Computed values

compound & symmetry & method & remark & result \\
\hline
beta-Si3N4 & P63/m & r2SCAN + 3- and 4-phonon and isotope scattering & not checked against measurements; this method makes the pure crystal's conductivity far too high & mean phonon scattering rate at 300 K (2 THz) 6.0 ns⁻¹; mean phonon scattering rate at 300 K (3 THz) 13 ns⁻¹; mean phonon scattering rate at 300 K (4 THz) 17 ns⁻¹; mean phonon scattering rate at 300 K (6 THz) 38 ns⁻¹; mean phonon scattering rate at 300 K (8 THz) 52 ns⁻¹; mean phonon scattering rate at 300 K (12 THz) 86 ns⁻¹ \\
zincblende CdTe & - & PBEsol (partly with r2SCAN force constants) + 3- and 4-phonon and isotope scattering & not checked against measurements & mean phonon scattering rate at 300 K (0.5 THz) 6.3 ns⁻¹; mean phonon scattering rate at 300 K (1 THz) 75 ns⁻¹; mean phonon scattering rate at 300 K (1.5 THz) 160 ns⁻¹ \\
beta-Ga2O3 & C2/m & PBEsol (partly with r2SCAN force constants) + 3- and 4-phonon and isotope scattering & not checked against measurements; the longest shear waves are probably too slow & mean phonon scattering rate at 300 K (1 THz) 17 ns⁻¹ \\